Simulation summary

| Compound | Space group | Theory | Calculated energy band gap [eV] |
|---|---|---|---|
| Ag2PtBr6 | P-3 | HSE | 1.9 |